Ni2GeSi (space group Pmc21, no. 26), (010) slab, 5.6 Å thick film by DFT-PBEsol -> vacuum work function 4.45 eV
AgCuZn2 (space group P4/mmm, no. 123), (110) slab, 4.3 Å thick film by PBE+D3 -> vacuum work function 4.33 eV